First-principles data

## CaAg (Cmcm)
r²SCAN results
smallest eigenvalue of the plasma frequency tensor: 4.48 eV
intermediate-to-maximum principal plasma frequency ratio: 0.76
flat-surface solar absorptance: 28 %
−ε_1/ε_2 at 1064 nm: 1.17
optical reflectance for 1064 nm light: 79 %
reflectivity difference ΔR between polarisations at λ = 1064 nm: 7 points

## YZrN2 (Fd-3m)
r²SCAN results
smallest eigenvalue of the plasma frequency tensor: 5.52 eV
intermediate-to-maximum principal plasma frequency ratio: 1
flat-surface solar absorptance: 30 %
daylight transmittance at a film thickness of 200 nm: 5 %
−ε_1/ε_2 at 555 nm: 1.90
optical reflectance for 555 nm light: 62 %

## NaCu3S8 (R-3)
r²SCAN results
smallest eigenvalue of the plasma frequency tensor: 2.84 eV
intermediate-to-maximum principal plasma frequency ratio: 1
flat-surface solar absorptance: 54 %
daylight transmittance at a film thickness of 10 nm: 86 %
−ε_1/ε_2 at 633 nm: 0.05
optical reflectance for 633 nm light: 21 %

## SrNiH3 (Pm-3m)
r²SCAN results
smallest eigenvalue of the plasma frequency tensor: 4.90 eV
intermediate-to-maximum principal plasma frequency ratio: 1
flat-surface solar absorptance: 44 %
daylight transmittance at a film thickness of 10 nm: 77 %
−ε_1/ε_2 at 633 nm: 0.00
optical reflectance for 633 nm light: 4 %

## AlSb2O6 (P42/mnm)
r²SCAN results
smallest eigenvalue of the plasma frequency tensor: 2.71 eV
intermediate-to-maximum principal plasma frequency ratio: 0.96
flat-surface solar absorptance: 73 %
daylight transmittance at a film thickness of 10 nm: 97 %
−ε_1/ε_2 at 633 nm: 0.00
optical reflectance for 633 nm light: 2 %

## ZnSc8Hf6N15 (R-3m)
r²SCAN results
smallest eigenvalue of the plasma frequency tensor: 3.09 eV
intermediate-to-maximum principal plasma frequency ratio: 1
flat-surface solar absorptance: 40 %
daylight transmittance at a film thickness of 10 nm: 94 %
−ε_1/ε_2 at 633 nm: 1.66
optical reflectance for 633 nm light: 57 %

## NaSn2N2 (R-3m)
r²SCAN+rVV10 results
smallest eigenvalue of the plasma frequency tensor: 1.53 eV
intermediate-to-maximum principal plasma frequency ratio: 1
flat-surface solar absorptance: 63 %
daylight transmittance at a film thickness of 10 nm: 45 %
−ε_1/ε_2 at 1064 nm: 0.00
optical reflectance for 1064 nm light: 55 %

## rock salt lutetium monotelluride
r²SCAN+rVV10 results
smallest eigenvalue of the plasma frequency tensor: 6.21 eV
intermediate-to-maximum principal plasma frequency ratio: 1
flat-surface solar absorptance: 40 %
daylight transmittance at a film thickness of 10 nm: 63 %
−ε_1/ε_2 at 633 nm: 0.72
optical reflectance for 633 nm light: 52 %